Simulation summary

When tetragonal O6 Pb2 Sn1 Zr1 (space group P4mm, tetragonal) is calculated with LDA, the mean atomic volume is 13.7 Å³/atom.